When ZrMoSe2Te2 (Pm) is calculated with PBE, the calculated band gap is 0.0 eV.
When monoclinic ordered InP<sub>0.875</sub>As<sub>0.125</sub> (#8) (biaxial ε<sub>∥</sub> = -3%, (010) plane) is calculated with PBE+D3, the calculated band gap is 0.6 eV.
We ran mBJ on rhombohedral C<sub>5</sub>Si<sub>4</sub>Ti (#160) (biaxial ε<sub>∥</sub> = +1%, (0001) plane) and found that its calculated band gap is 1.6 eV.
We ran HSE06 on monoclinic GaO<sub>3</sub>Sc (#8) and found that its calculated band gap is 4.7 eV.